We ran optB88-vdW//rev-vdW-DF2 on the reaction Ru(Me-amd)2(CO)2* → Ru(CH3NC(CH3)NCH2)(Me-amd)(CO)2* + H* on Ru(10-15) precovered with 1.8 Me-amd per nm² (1.69 nm² cell, Me-amd: N,N'-dimethylacetamidinate) (remark: the same calculation in rev-vdW-DF2 missed its lab check on clean surfaces' barriers; it binds differently on the clean surface) and found that its ETS(covered) − ETS(clean), both relative to the gas phase is 1.40 eV. When the elementary step Al(CH₃)₂Cl* ⟶ Al(CH₃)Cl* + CH₃* on Al₃Ta(110) (Al termination) precovered with 8.6 CH₃O/nm² (slab cell with a surface area of 1.4 nm²) is calculated with optB88-vdW//rev-vdW-DF2 (remark: the same calculation in rev-vdW-DF2 missed its lab check on clean surfaces' barriers; the layer has a lower arrangement that the search missed; the surface itself rearranges; the layer rearranges into a higher form than its reference, and a lower one may exist; the clean surface was searched harder than the layer; it binds differently on the clean surface; the clean surface's value is doubtful), the ETS(covered) − ETS(clean), both relative to the gas phase is 1.89 eV. When the reaction SiH3Cl* → SiH2Cl* + H* on Si-terminated Mo3Si(110) precovered with 17.0 O per nm² (1.35 nm² cell) is calculated with RPBE//rev-vdW-DF2 (remark: the layer has a lower arrangement that the search missed; the surface itself rearranges; counts from the reactant's rearranged layer; the top may be too high, as its layer is in a higher form than the reactant's; the search may have missed a lower arrangement of the layer; may include a further rebuilding of the surface; only an estimate, as no saddle converged; it binds differently on the clean surface), the ETS(covered) − ETS(clean), both relative to the gas phase is 5.63 eV. When the reaction CoCp(CO)2* → Co(CO)2* + (Cp)* on Si-terminated CoSi2(111) precovered with 5.4 CH3 per nm² (slab cell with a surface area of 1.49 nm²) is calculated with RPBE//rev-vdW-DF2 (remark: the surface itself rearranges; DFT didn't follow the whole path; the clean surface's value is doubtful), the ETS(covered) − ETS(clean), both relative to the gas phase is 0.15 eV. We ran optB88-vdW//rev-vdW-DF2 on the reaction Rh(EtCp)(chd)* → Rh(cyclo[C(CHCH3)CHCHCHCH])(chd)* + H* on Rh(211) precovered with 7.9 O per nm² (1.78 nm² cell, chd: 1,3-cyclohexadiene) (remark: the same calculation in rev-vdW-DF2 missed its lab check on clean surfaces' barriers; the layer rearranges into a higher form than its reference, and a lower one may exist; it binds differently on the clean surface) and found that its ETS(covered) − ETS(clean), both relative to the gas phase is 2.14 eV. When the reaction MoCp(CO)2(NO)* → MoCp(CO)2* + NO* on Mo(321) precovered with 10.8 O per nm² (slab cell with a surface area of 1.67 nm²) is calculated with r2SCAN+rVV10//rev-vdW-DF2 (remark: the same calculation in rev-vdW-DF2 missed its lab check on clean surfaces' barriers; the clean surface's value is doubtful), the ETS(covered) − ETS(clean), both relative to the gas phase is 3.50 eV. We ran rev-vdW-DF2 on the reaction Ir(MeCp)(chd)* → Ir(MeCp)* + chd* on Ir(211) precovered with 1.6 (MeCp) per nm² (1.82 nm² cell, chd: 1,3-cyclohexadiene) (remark: this method missed its lab check on clean surfaces' barriers; the clean surface's value is doubtful) and found that its ETS(covered) − ETS(clean), both relative to the gas phase is 2.51 eV. We ran r2SCAN+rVV10//rev-vdW-DF2 on the reaction Si3H8* → SiH3SiH2* + SiH3* on Si-terminated tetragonal MoSi2(112) precovered with 2.4 (CH3)3CN per nm² (1.65 nm² cell) (remark: the same calculation in rev-vdW-DF2 missed its lab check on clean surfaces' barriers; the barrier may be too high, as the path starts above the reactants' lowest state; the layer rearranges into a higher form than its reference, and a lower one may exist; only an estimate, as no saddle converged; the clean surface's cell may differ in width) and found that its ETS(covered) − ETS(clean), both relative to the gas phase is 1.10 eV. When the reaction Co(tmeda)Cl2* → Co(tmeda)Cl* + Cl* on Co/Si-terminated CoSi(100) precovered with 5.1 CH3 per nm² (1.56 nm² cell, tmeda: tetramethylethylenediamine) is calculated with RPBE//rev-vdW-DF2 (remark: the barrier may be too high, as the path starts above the reactants' lowest state; the clean surface was searched harder than the layer; it binds differently on the clean surface), the ETS(covered) − ETS(clean), both relative to the gas phase is 2.55 eV. We ran optB88-vdW//rev-vdW-DF2 on the surface step Ni(CH₂CHCH₂)* → Ni* + CH₂CHCH₂* on the Si-terminated (111) facet of NiSi₂ at 7.8 Si/nm² precoverage (slab cell with a surface area of 1.15 nm²) (remark: the same calculation in rev-vdW-DF2 missed its lab check on clean surfaces' barriers; the saddle has no imaginary mode on a rigid slab; DFT didn't follow the whole path; the clean surface's value is doubtful; it binds differently on the clean surface) and found that its ETS(covered) − ETS(clean), both relative to the gas phase is 0.54 eV. When the reaction SiHCl3* → SiHCl2* + Cl* on Si-terminated MnP-type RhSi(011) (axes b < a < c) precovered with 20.2 Rh per nm² (1.58 nm² cell) is calculated with rev-vdW-DF2 (remark: this method missed its lab check on clean surfaces' barriers; the clean surface's value is doubtful; the saddle is mainly another motion than the bond's breaking), the ETS(covered) − ETS(clean), both relative to the gas phase is -0.37 eV. We ran optB88-vdW//rev-vdW-DF2 on the reaction Si3H8* → SiH3SiH2SiH2* + H* on Ni/Si-terminated NiSi(111) precovered with 1.9 Me-amd per nm² (1.54 nm² cell, Me-amd: N,N'-dimethylacetamidinate) (remark: the same calculation in rev-vdW-DF2 missed its lab check on clean surfaces' barriers; the layer rearranges into a higher form than its reference, and a lower one may exist; the search may have missed a lower arrangement of the layer; the saddle is mainly another motion than the bond's breaking; a reactant or product has no intact minimum; the clean surface's cell may differ in width; it binds differently on the clean surface) and found that its ETS(covered) − ETS(clean), both relative to the gas phase is 0.21 eV. We ran r2SCAN+rVV10//rev-vdW-DF2 on the surface reaction SiH₃CH₃* → SiH₂CH₃* + H* over PtSi(011), Si-terminated, axes b < a < c, with a preadsorbed Cl density of 6.3 per nm² (slab cell with a surface area of 1.58 nm²) (remark: the same calculation in rev-vdW-DF2 missed its lab check on clean surfaces' barriers; the surface itself rearranges; it binds differently on the clean surface) and found that its ETS(covered) − ETS(clean), both relative to the gas phase is 0.38 eV. When the reaction RuCp2* → Ru(Cp)* + (Cp)* on Al-terminated RuAl(100) precovered with 22.3 Ru per nm² (1.61 nm² cell) is calculated with RPBE//rev-vdW-DF2 (remark: the program warned about an electronic state; the search may have missed a lower arrangement of the layer; it binds differently on the clean surface; the clean surface's value is doubtful), the ETS(covered) − ETS(clean), both relative to the gas phase is -5.33 eV. We ran RPBE//rev-vdW-DF2 on adsorbed AlI₃ → adsorbed AlI₂ + adsorbed I on Al/Sc-terminated Al₃Sc(111) bearing 2.5 acac ligands per nm² (2.03 nm² cell, acac: acetylacetonate) (remark: the layer rearranges into a higher form than its reference, and a lower one may exist; the clean surface's cell may differ in width) and found that its ETS(covered) − ETS(clean), both relative to the gas phase is 2.19 eV. We ran RPBE//rev-vdW-DF2 on the reaction Ti(N(CH3)2)2Cl2* → Ti(N(CH3)2)Cl2* + N(CH3)2* on Al-terminated γ-TiAl(110) precovered with 3.7 CH3CH(CH2)CH3 per nm² (slab cell with a surface area of 1.37 nm²) (remark: the surface itself rearranges; the layer rearranges into a higher form than its reference, and a lower one may exist; may include a further rebuilding of the surface; it binds differently on the clean surface) and found that its ETS(covered) − ETS(clean), both relative to the gas phase is 4.90 eV. We ran optB88-vdW//rev-vdW-DF2 on SiH₂Cl₂(ads) → SiHCl₂(ads) + H(ads) on NbSi₂(101̄2) (Si termination, Br precoverage 6.5 nm⁻²) (slab cell with a surface area of 1.53 nm²) (remark: the same calculation in rev-vdW-DF2 missed its lab check on clean surfaces' barriers; the surface itself rearranges; the layer rearranges into a higher form than its reference, and a lower one may exist; it binds differently on the clean surface) and found that its ETS(covered) − ETS(clean), both relative to the gas phase is 1.64 eV. When the reaction SiH3CH3* → SiH2CH3* + H* on Si-terminated TaSi2(10-12) precovered with 11.8 Si per nm² (1.53 nm² cell) is calculated with optB88-vdW//rev-vdW-DF2 (remark: the same calculation in rev-vdW-DF2 missed its lab check on clean surfaces' barriers; it binds differently on the clean surface), the ETS(covered) − ETS(clean), both relative to the gas phase is 0.77 eV.